Simulation summary

Task: estimate the GGA-PBEsol result for BaTiO2S (P4/mmm).
Answer: volume 15.9 Å³/atom

Q: What does GFN1-xTB (tight binding) give for wurtzite InAs?
A: The bulk modulus is 53 GPa.
When InAs (cubic, F-43m) is measured, the bulk modulus is 58 GPa.